Simulation summary

HfZrPtSe3STe2 (Cm) by r2SCAN+D3(BJ) (remark: doubtful: the cell and its end members may not have kept one structure) -> ΔH$_{mix}$ relative to Hf$_{2}$PtSe$_{3}$STe$_{2}$ (Cm) and Zr$_{2}$PtSe$_{3}$STe$_{2}$ (Cm) -2.057 meV atom⁻¹